Simulation summary

The reaction ZrCl4 → ZrCl3* + Cl* at a full inhibitor layer of aniline (bound by aniline → C6H6N* + ½ H2; 4.5 per nm²) on bare TiN(100) (1.78 nm² cell) was studied in rev-vdW-DF2//r2SCAN+rVV10 (remark: not checked against measurements; other bonds change too; the inhibitors move aside, over an unknown barrier), where its ΔE_r for forming the adsorbed products from the non-interacting reactants equals 0.30 eV. Within optB88-vdW//r2SCAN+rVV10, bis(ethylcyclopentadienyl)ruthenium adsorbed on a full inhibitor layer of phenylphosphonic acid (bound by PhPO3H2 + OH* → PC6H6O3* + H2O; 3.4 per nm²), less one molecule per cell, on a-SiO2 (4.1 OH/nm²) (1.45 nm² of surface per supercell) (remark: not checked against measurements; one patch of a glass that a learned potential made; the slab has a lower form) is found to have a molecular adsorption energy (negative if bound) of -1.15 eV. Within rev-vdW-DF2//r2SCAN+rVV10, the reaction [C2H3O2]* + CoCp2 → C5H5* + [C2H3O2]Co(C5H5)* (CoCp2 = bis(cyclopentadienyl)cobalt) at a full inhibitor layer of acetic acid (bound by AcOH → C2H3O2* + ½ H2; 7.6 per nm²) on bare (0001) face of ruthenium (1.57 nm² of surface per supercell) (remark: not checked against measurements; from a constrained structure, not a true saddle) is found to have an apparent barrier (transition state vs. separated reactants) of 5.23 eV and an activation energy from the adsorbed state of 5.53 eV. Tris(methylcyclopentadienyl)yttrium adsorbed on a-HfO2 (6.7 OH/nm²) (1.19 nm² of surface per supercell) was studied in r2SCAN+rVV10 (remark: crowded by its periodic images; one patch of a glass that a learned potential made), where its closest Y···O contact, Y of the molecule to O of the surface equals 2.32 angstrom, its largest Y-C bond stretch on adsorption equals 6 % and its Q_Bader(adsorbate) equals -0.01 e. The reaction [C7H5O2]* + Hf(NMe2)4 → NMe2* + [C7H5O2]Hf(NMe2)3* (Hf(NMe2)4 = tetrakis(dimethylamido)hafnium) at a full inhibitor layer of benzoic acid (bound by PhCOOH → C7H5O2* + ½ H2; 2.0 per nm²) on bare (110) face of tungsten (at a gas pressure of 10 Pa, in a 1.48 nm² simulation cell) was studied in transition-state theory on r2SCAN+rVV10 (remark: not checked against measurements; with estimated vibrations), where its log10 of the prefactor of the reaction from the adsorbed state in s⁻¹ at 250 °C equals 8.5 and its common logarithm of the forward reaction rate coefficient (per second, from the adsorbed state) at 250 °C equals -14.0. The reaction Mo(CO)6 → Mo(CO)5* + CO* at a full inhibitor layer of iodoethane (bound by EtI → C2H5* + I*; 2.6 per nm²), less one molecule per cell, on bare (110) face of molybdenum (1.54 nm² of surface per supercell) was studied in rev-vdW-DF2//r2SCAN+rVV10 (remark: not checked against measurements; from a constrained structure, not a true saddle; other bonds change too; the inhibitors move aside, over an unknown barrier; the top is only an upper limit; the top may be a constrained point on the way into the layer), where its apparent barrier (transition state vs. separated reactants) equals -0.97 eV and its shift of the transition-state energy by the inhibitor, inhibited less uninhibited surface, each at its best site equals 3.65 eV. Within transition-state theory on optB88-vdW//r2SCAN+rVV10, the reaction Ru(tmm)(CO)3 → Ru(tmm)(CO)2* + CO* (Ru(tmm)(CO)3 = tricarbonyl(trimethylenemethane)ruthenium) at a full inhibitor layer of acetylacetone (enol) (bound by Hacac → C5H7O2* + ½ H2; 2.7 per nm²), less one molecule per cell, on bare (111) face of copper (at a gas pressure of 10 Pa, in a 1.48 nm² simulation cell) (remark: not checked against measurements; an unconfirmed saddle; the inhibitors move aside, over an unknown barrier; with estimated vibrations) is found to have a log10(k_−1/s⁻¹) for the reverse step at 250 °C of 2.5 and a log10 of the gross forward rate per site in s⁻¹ at 250 °C, not corrected for the reverse reaction of -0.8. The reaction F* + MoCl5 → Cl* + MoFCl4 at a full inhibitor layer of aniline (bound by aniline → aniline*; 0.9 per nm²) on amorphous Al2O3 with 7.2 × 10¹⁴ F atoms/cm² (1.11 nm² of surface per supercell) was studied in HSE06-D3(BJ)//r2SCAN+rVV10 (remark: not checked against measurements; one patch of a glass that a learned potential made; the slab has a lower form), where its E(separated products) − E(separated reactants) equals 0.09 eV.